An O atom (neighbours In at 2.06 Å (which has 6 O), In at 2.09 Å (5 O), In at 2.13 Å (6 O)) in amorphous InGaZnO4 (cooled at 3 K/ps) (defect-free, quenched sample 4, 1 eV broadening, energy scale calibrated to ZnO's measured peak) was studied in LAK with a full core hole on r2SCAN geometries (remark: not checked against measurements; a learned potential made the glass), where its absolute height of the 1st of 3 peaks in the oxygen K-edge absorption spectrum equals 0.82 Mb, its absolute height of the 2nd of 3 peaks in the oxygen K-edge absorption spectrum equals 0.80 Mb and its O K-edge absorption cross section at the 3rd of 3 peaks equals 0.44 Mb. Within r2SCAN with half a core hole, an O atom (neighbours Zn at 2.00 Å (which has 4 O), Zn at 2.00 Å (4 O), Ga at 2.09 Å (5 O), In at 2.16 Å (6 O)) in amorphous phase of In-Ga-Zn-O with 3:1:2 cation stoichiometry (quenched, defect-free, sample ID 1, 1 eV broadening applied, energy calibrant: measured ZnO peak) (remark: not checked against measurements; a learned potential made the glass) is found to have an absolute height of the 1st of 4 peaks in the oxygen K-edge absorption spectrum of 0.92 Mb, an absolute height of the 2nd of 4 peaks in the oxygen K-edge absorption spectrum of 0.87 Mb, an O K-edge absorption cross section at the 3rd of 4 peaks of 0.96 Mb and an O K-edge absorption cross section at the 4th of 4 peaks of 0.78 Mb. Within r2SCAN with half a core hole, an O atom (neighbours Ga at 1.85 Å (which has 4 O), Ga at 1.93 Å (4 O), Ga at 2.05 Å (5 O)) in amorphous phase of In-Ga-Zn-O with 1:3:2 cation stoichiometry (quenched, defect-free, sample ID 2, 1 eV broadening applied, energy calibrant: measured ZnO peak) (remark: not checked against measurements; a learned potential made the glass) is found to have an absolute height of the 1st of 2 peaks in the oxygen K-edge absorption spectrum of 1.14 Mb and an absolute height of the 2nd of 2 peaks in the oxygen K-edge absorption spectrum of 1.24 Mb. Within r2SCAN with half a core hole, the mean spectrum of 8 random O atoms in amorphous phase of In-Ga-Zn-O with 2:1:1 cation stoichiometry (quenched, defect-free, sample ID 1, 1 eV broadening applied, energy calibrant: measured ZnO peak) (remark: not checked against measurements; a learned potential made the glass) is found to have an absolute height of the 1st of 2 peaks in the oxygen K-edge absorption spectrum of 0.91 Mb and an absolute height of the 2nd of 2 peaks in the oxygen K-edge absorption spectrum of 0.92 Mb. The mean spectrum of 8 random O atoms in amorphous Ga2O3 (defect-free, quenched sample 4, 1 eV broadening, energy scale calibrated to ZnO's measured peak) was studied in LAK with a full core hole on r2SCAN geometries (remark: not checked against measurements; a learned potential made the glass), where its absolute height of the 1st of 2 peaks in the oxygen K-edge absorption spectrum equals 1.22 Mb and its absolute height of the 2nd of 2 peaks in the oxygen K-edge absorption spectrum equals 0.73 Mb. An O atom (of a hydroxyl; neighbours Zn at 2.16 Å (which has 4 O), In at 2.25 Å (5 O), Zn at 2.26 Å (5 O); H at 0.974 Å; 0.97 Å from the defect) at interstitial H (charge +1; as a hydroxyl; nearest metals Zn at 2.2 Å, Zn at 2.3 Å, In at 2.7 Å, In at 2.8 Å and Zn at 2.9 Å) in In-Zn-O in the amorphous phase (In:Zn at. ratio 1:3) (spectral broadening 1 eV, measured ZnO peak used as the energy calibration standard) was studied in r2SCAN with half a core hole (remark: not checked against measurements; a learned potential made the glass), where its absolute height of the 1st of 2 peaks in the oxygen K-edge absorption spectrum equals 1.10 Mb and its absolute height of the 2nd of 2 peaks in the oxygen K-edge absorption spectrum equals 1.18 Mb. Within r2SCAN with a full core hole, an O atom (neighbours Zn at 1.93 Å (which has 4 O), Zn at 1.94 Å (4 O), Zn at 1.97 Å (4 O), Zn at 2.08 Å (5 O)) in amorphous phase of In-Ga-Zn-O with 1:1:4 cation stoichiometry (quenched, defect-free, sample ID 1, 1 eV broadening applied, energy calibrant: measured ZnO peak) (remark: not checked against measurements; a learned potential made the glass) is found to have an absolute height of the 1st of 4 peaks in the oxygen K-edge absorption spectrum of 0.94 Mb, an absolute height of the 2nd of 4 peaks in the oxygen K-edge absorption spectrum of 0.96 Mb, an O K-edge absorption cross section at the 3rd of 4 peaks of 0.48 Mb and an O K-edge absorption cross section at the 4th of 4 peaks of 0.45 Mb. An O atom (neighbours Zn at 1.96 Å (which has 4 O), In at 2.18 Å (6 O), In at 2.19 Å (6 O), In at 2.20 Å (6 O)) in amorphous In-Ga-Zn oxide (In:Ga:Zn = 5:1:3) (defect-free, quenched sample 1, 1 eV broadening, energy scale calibrated to ZnO's measured peak) was studied in r2SCAN with half a core hole (remark: not checked against measurements; a learned potential made the glass), where its absolute height of the 1st of 4 peaks in the oxygen K-edge absorption spectrum equals 0.74 Mb, its absolute height of the 2nd of 4 peaks in the oxygen K-edge absorption spectrum equals 0.85 Mb, its O K-edge absorption cross section at the 3rd of 4 peaks equals 0.96 Mb and its O K-edge absorption cross section at the 4th of 4 peaks equals 0.91 Mb. Within r2SCAN with half a core hole, an O atom (neighbours In at 2.09 Å (which has 5 O), In at 2.12 Å (5 O), In at 2.12 Å (5 O); 2.35 Å from the defect) at an O vacancy (charge 0; the missing O was bonded to 3 In and 1 Ga; nearest metals In at 1.7 Å, Ga at 1.7 Å, In at 2.6 Å, In at 2.8 Å and In at 3.5 Å) in amorphous phase of In-Ga-Zn-O with 3:1:1 cation stoichiometry (spectral broadening 1 eV, measured ZnO peak used as the energy calibration standard) (remark: not checked against measurements; a learned potential made the glass) is found to have an absolute height of the 1st of 4 peaks in the oxygen K-edge absorption spectrum of 1.18 Mb, an absolute height of the 2nd of 4 peaks in the oxygen K-edge absorption spectrum of 0.68 Mb, an O K-edge absorption cross section at the 3rd of 4 peaks of 0.65 Mb and an O K-edge absorption cross section at the 4th of 4 peaks of 0.64 Mb. The mean spectrum of 8 random O atoms in amorphous phase of In-Ga-Zn-O with 4:1:1 cation stoichiometry (quenched, defect-free, sample ID 2, 1 eV broadening applied, energy calibrant: measured ZnO peak) was studied in r2SCAN with a full core hole (remark: not checked against measurements; a learned potential made the glass), where its absolute height of the 1st of 2 peaks in the oxygen K-edge absorption spectrum equals 0.91 Mb and its absolute height of the 2nd of 2 peaks in the oxygen K-edge absorption spectrum equals 0.82 Mb. An O atom (of a hydroxyl; neighbours Ga at 1.83 Å (which has 4 O), In at 2.16 Å (6 O); H at 1.004 Å; 1.0 Å from the defect) at interstitial H (charge +1; as a hydroxyl; nearest metals Ga at 2.3 Å, Ga at 2.5 Å, Ga at 2.6 Å, In at 2.7 Å and In at 3.5 Å) in amorphous In-Ga-Zn oxide (In:Ga:Zn = 2:2:1) (1 eV broadening, energy scale calibrated to ZnO's measured peak) was studied in r2SCAN with half a core hole (remark: not checked against measurements; a learned potential made the glass; includes a lasting rearrangement of the glass), where its absolute height of the 1st of 4 peaks in the oxygen K-edge absorption spectrum equals 0.72 Mb, its absolute height of the 2nd of 4 peaks in the oxygen K-edge absorption spectrum equals 1.17 Mb, its O K-edge absorption cross section at the 3rd of 4 peaks equals 1.39 Mb and its O K-edge absorption cross section at the 4th of 4 peaks equals 0.57 Mb. Within r2SCAN with a full core hole, an O atom (neighbours Ga at 1.88 Å (which has 5 O), In at 2.14 Å (6 O), In at 2.35 Å (6 O), In at 2.50 Å (6 O)) in In-Ga-O in the amorphous phase (In:Ga at. ratio 1:1) (lower-energy rearrangement of defect-free quenched sample 2, with a broadening of 1 eV, photon energies calibrated to the peak measured for ZnO) (remark: not checked against measurements; a learned potential made the glass) is found to have an absolute height of the 1st of 2 peaks in the oxygen K-edge absorption spectrum of 1.32 Mb and an absolute height of the 2nd of 2 peaks in the oxygen K-edge absorption spectrum of 0.88 Mb. An O atom (neighbours Ga at 1.90 Å (which has 4 O), In at 2.15 Å (6 O), In at 2.25 Å (5 O)) in amorphous phase of In-Ga-Zn-O with 1:2:1 cation stoichiometry (quenched, defect-free, sample ID 3, 1 eV broadening applied, energy calibrant: measured ZnO peak) was studied in r2SCAN with a full core hole (remark: not checked against measurements; a learned potential made the glass), where its absolute height of the 1st of 2 peaks in the oxygen K-edge absorption spectrum equals 1.16 Mb and its absolute height of the 2nd of 2 peaks in the oxygen K-edge absorption spectrum equals 0.79 Mb. An O atom (neighbours Ga at 1.81 Å (which has 4 O), Zn at 1.92 Å (4 O), In at 2.23 Å (5 O); 3.45 Å from the defect) at an O vacancy (charge 0; the missing O was bonded to 2 In and 2 Zn; nearest metals In at 1.7 Å, In at 2.2 Å, Zn at 2.2 Å, Zn at 2.6 Å and In at 3.4 Å) in amorphous In-Ga-Zn oxide (In:Ga:Zn = 4:2:3) (1 eV broadening, energy scale calibrated to ZnO's measured peak) was studied in r2SCAN with half a core hole (remark: not checked against measurements; a learned potential made the glass), where its absolute height of the 1st of 3 peaks in the oxygen K-edge absorption spectrum equals 1.38 Mb, its absolute height of the 2nd of 3 peaks in the oxygen K-edge absorption spectrum equals 0.51 Mb and its O K-edge absorption cross section at the 3rd of 3 peaks equals 0.49 Mb. An O atom (neighbours Zn at 1.94 Å (which has 4 O), Zn at 2.05 Å (4 O), In at 2.15 Å (6 O), In at 2.21 Å (5 O)) in amorphous phase of In-Ga-Zn-O with 2:1:2 cation stoichiometry (quenched, defect-free, sample ID 4, 1 eV broadening applied, energy calibrant: measured ZnO peak) was studied in r2SCAN with a full core hole (remark: not checked against measurements; a learned potential made the glass), where its absolute height of the 1st of 2 peaks in the oxygen K-edge absorption spectrum equals 0.81 Mb and its absolute height of the 2nd of 2 peaks in the oxygen K-edge absorption spectrum equals 1.09 Mb. An O atom (neighbours Ga at 1.88 Å (which has 4 O), In at 2.05 Å (5 O), Zn at 2.18 Å (5 O), In at 2.22 Å (6 O)) in amorphous In-Ga-Zn oxide (In:Ga:Zn = 10:1:1) (defect-free, quenched sample 4, 1 eV broadening, energy scale calibrated to ZnO's measured peak) was studied in r2SCAN with a full core hole (remark: not checked against measurements; a learned potential made the glass), where its height of the only peak in the O K-edge absorption cross-section equals 1.01 Mb. Within r2SCAN with a full core hole, an O atom (neighbours Zn at 1.95 Å (which has 4 O), Zn at 1.97 Å (4 O), In at 2.03 Å (6 O)) in amorphous phase of In-Ga-Zn-O with 1:3:6 cation stoichiometry (quenched, defect-free, sample ID 4, 1 eV broadening applied, energy calibrant: measured ZnO peak) (remark: not checked against measurements; a learned potential made the glass) is found to have an absolute height of the 1st of 4 peaks in the oxygen K-edge absorption spectrum of 0.88 Mb, an absolute height of the 2nd of 4 peaks in the oxygen K-edge absorption spectrum of 0.71 Mb, an O K-edge absorption cross section at the 3rd of 4 peaks of 0.64 Mb and an O K-edge absorption cross section at the 4th of 4 peaks of 0.47 Mb. An O atom (neighbours Ga at 1.89 Å (which has 4 O), Zn at 1.97 Å (5 O), Zn at 2.06 Å (4 O), In at 2.63 Å (6 O); 2.02 Å from the defect) at an O vacancy (charge +2; the missing O was bonded to 2 In and 2 Zn; nearest metals Zn at 2.0 Å, In at 2.4 Å, In at 2.4 Å, Zn at 3.0 Å and Ga at 3.4 Å) in amorphous phase of In-Ga-Zn-O with 1:1:2 cation stoichiometry (spectral broadening 1 eV, measured ZnO peak used as the energy calibration standard) was studied in r2SCAN with a full core hole (remark: not checked against measurements; a learned potential made the glass; includes a lasting rearrangement of the glass), where its absolute height of the 1st of 2 peaks in the oxygen K-edge absorption spectrum equals 0.85 Mb and its absolute height of the 2nd of 2 peaks in the oxygen K-edge absorption spectrum equals 0.96 Mb.